[DFT-r2SCAN] monoclinic Ta2NbW2Mo4 (C2/m, #12): E_f = -0.14 eV/atom